First-principles data

Formula; Symmetry; System; Functional; Remark; Substitution energy [eV]
CaP₂Zr; R3̄m, rhombohedral; Sc substitutional on Zr, 1-in-7 replacement; r2SCAN+D3(BJ)-ATM; -; 0.33
CsGdMnSe₃; Cmcm, orthorhombic; Cl substitutional on Se (next to 2 Mn), 1-in-18 replacement; PET-OMat-S (machine-learned potential); not the ground state; -0.29
stannite-type CZTSe; -; Zr substitutional on Cu, 1-in-10 replacement; hybrid DFT (HSE06); -; 0.39
WAl5; P6322; Re substituting for W, 1 in 6; DFT (PBEsol); -; -0.26
potassium lanthanum sulfide; R3̄m, rhombohedral; Bi substitutional on La, 1-in-7 replacement; hybrid DFT (HSE06); -; 5.07
Mg3Zn5S8; P3m1; P substituting for S (site 5 of 8), 1 in 24; DFT (r2SCAN); -; 3.77
Al₇Ti₆; R3̄m, rhombohedral; Ge substitutional on Al (6-fold site), 1-in-28 replacement; hybrid DFT (HSE06); doubtful: it includes the strain energy of another functional's geometry; 0.30
Al₂CaSi₂; P6₃/mmc, hexagonal; Pb substitutional on Si, 1-in-12 replacement; SevenNet-l3i5 (machine-learned potential); -; 0.91
C₂P₂TiV₃; P3m1, trigonal; As substitutional on P (next to 3 Ti and 3 V), 1-in-8 replacement; DFT (r2SCAN); -; 0.63
Al₆FeGe₂; P31m, trigonal; Pb substitutional on Ge, 1-in-12 replacement; DFT (PBEsol); -; 1.12
beta-Sr2SiO4; P21/c; Ru substituting for Si, 1 in 4; DFT (PBEsol); -; 8.31
cadmium oxide; R3m, rhombohedral; F substitutional on O (site 1 of 3), 1-in-12 replacement; SevenNet-0+D3(BJ) (machine-learned potential); -; -1.20